ordered W0.8Mo0.2S2 (space group R3m), neutral sulfur monovacancy (site 6 of 10), 45-atom supercell by r²SCAN0 (remark: doubtful) => computed largest spacing between adjacent energy levels near the Fermi level 1.304 eV
Zn4SbPN6 (space group Cm) by HSE06 => computed band gap Eg 2.62 eV
Ba2WO5 (space group Pnma) by HSE06 (remark: doubtful: it includes the strain energy of another functional's geometry) => formation energy -2.77 eV/atom
BaMn2Bi2(100) surface (space group I4/mmm), thickness t = 9.1 Å by r2SCAN (remark: not the ground state) => net magnetic moment μ 1.73 μ_B/atom
TeSe2 (space group C2/m), freestanding sheet, 3L by MVS => electron affinity (EA) 3.93 eV
LaRhAsF(101) surface (space group P4/nmm), thickness t = 7.3 Å by PBEsol+DMFT => largest long-lived d-shell local moment in the paramagnetic state 0.056 μB, largest instantaneous d-shell magnetic moment 1.205 μB
MnFePt6Ni (space group Fmm2) by MACE-MPA-0 (machine-learned potential) => K0 223 GPa
CsMnBiCl6(11-20) surface (space group P312), thickness t = 6.8 Å by HSE06 => net magnetic moment μ 0.56 μ_B/atom